[r2SCAN meta-GGA] monoclinic RuOs3Te4Se4 (C2/m): energy of mixing from OsTeSe and RuTeSe in the P2/m structure = -1.157 meV/atom